Calculated properties

PtS4Se2V2 (space group P3m1, #156) by r2SCAN+rVV10 -> calculated band-gap energy 0.0 eV
CdSeTeZn (space group R3m, #160) by r²SCAN -> calculated band-gap energy 0.4 eV
MgGeSnS3 (space group P3m1) by HSE06 -> calculated band-gap energy 0.7 eV
hafnium nitride Hf2N (space group R-3m, #166) by r2SCAN+SOC -> calculated band-gap energy 0.0 eV